compound & space group & theory & surface energy γ [J/m²] \\
\hline
Mn3Co4Ge (10-17) & R-3m, no. 166 & r²SCAN & 2.3 \\
Zn3Ga2O6 (11-26) & R3m, no. 160 & r²SCAN & 1.2 \\
BaAl2O4 (21-30) & P63, no. 173 & r²SCAN & 1.5 \\
Li2TiTeO6 (112) & Pnn2, no. 34 & r²SCAN & 1.1 \\